DFT results

At the PBEsol level, a (10-10) slab of CoAu3Cu2Sn6 [P-3m1] (3.6 Å film) shows a density of states N(E) averaged over approximately EF ± 0.2 eV of 0.661 states/eV per atom.

According to PBEsol, the (010) surface of TaNbAsP [Imm2] (8.5 Å film) has a density of states N(E) averaged over approximately EF ± 0.2 eV of 0.739 states/eV per atom.

According to PBE, a (110) slab of MgNi2Sn [Fm-3m] (6.6 Å film) has a density of states N(E) averaged over approximately EF ± 0.2 eV of 0.624 states/eV per atom.

At the PBE level, NbC (niobium carbide) [P6_3/mmc] shows a density of states N(E) averaged over approximately EF ± 0.2 eV of 0.460 states/eV per atom and an average Fermi velocity of 5.073 10⁵ m/s.

At the PBE level, Fe3Ni2 [C2/m] shows a density of states N(E) averaged over approximately EF ± 0.2 eV of 1.018 states/eV per atom, a DOS spin polarization near EF of -66.74 % and a maximum spin magnetic moment on a single atom of 2.647 μ_B. When Fe0.6Ni0.4 (alloy, Fm-3m) is measured, the ordered moment is 2.44 μB (polycrystal, for Fe, 298 K, disordered, neutron scattering).

According to PBE, a (101) slab of ZnIn2 [I4/mcm] (6.5 Å film) has a density of states N(E) averaged over approximately EF ± 0.2 eV of 0.537 states/eV per atom.

According to WC, a freestanding sheet of 2H-tantalum disulfide [P6_3/mmc] (1 layer) has a density of states N(E) averaged over approximately EF ± 0.2 eV of 0.747 states/eV per atom.

According to PBE, a (110) film of Fe3Ga (about 8 Å thick) has a density of states N(E) averaged over approximately EF ± 0.2 eV of 0.924 states/eV per atom, a DOS spin polarization near EF of -39.74 % and a maximum spin magnetic moment on a single atom of 2.511 μ_B.

At the PBE+D3(BJ) level, SiPb [P6_3mc] (remark: doubtful) shows a density of states N(E) averaged over approximately EF ± 0.2 eV of 0.064 states/eV per atom.

At the WC level, a (010) slab of CoCuGeSi [Pmn2_1] (16.9 Å film) shows a density of states N(E) averaged over approximately EF ± 0.2 eV of 0.488 states/eV per atom.

According to LDA, CrB (chromium monoboride) [Cmcm] has a density of states N(E) averaged over approximately EF ± 0.2 eV of 0.673 states/eV per atom and an average Fermi velocity of 3.384 10⁵ m/s.

According to r2SCAN, a (001) slab of rock-salt titanium nitride [Fm-3m] (6.3 Å film) has a density of states N(E) averaged over approximately EF ± 0.2 eV of 0.372 states/eV per atom.